We ran DFT (r2SCAN) on Sr3GeO (Pnma) and found that its calculated band gap is 0.6 eV.

We ran hybrid DFT (HSE06) on arsenic incorporated on the phosphorus sublattice (As_{P}) in CrVO4-type AlPO4 (on 1 of 8 sublattice sites) and found that its calculated widest gap near the Fermi level is 6.792 eV and its calculated gap between filled and empty levels is 6.792 eV. In experiments on undoped AlPO4 (phase not stated), the optical gap is 8.1 eV.

We ran SevenNet-l3i5 (machine-learned potential) on gallium incorporated on the silicon sublattice (Ga_{Si}) (3-fold site) in Ca2RuSi2 (C2/m, monoclinic) (on 1 of 12 sublattice sites) and found that its substitution energy is 0.6 eV.

When Fe6AlGaSi4 (P6/mmm, hexagonal) is calculated with hybrid DFT (HSE06) (remark: doubtful: it includes the strain energy of another functional's geometry), the formation energy is 0.0 eV/atom.